| crystal | symmetry | method | result |
|---|---|---|---|
| chalcopyrite zinc silicon arsenide | - | the study of doping limits (r2SCAN, against HSE06's band edges) | p-type Fermi level limit above Ev -0.37 eV; n-type doping limit (E_CBM − EF) 0.43 eV |
| triclinic Be8Sn5Se10Cl16 | P-1, no. 2 | DD-r2SCANH with spin-orbit coupling | smallest vertical gap relative to the band gap Eg, both from DD-r2SCANH 0.15 eV |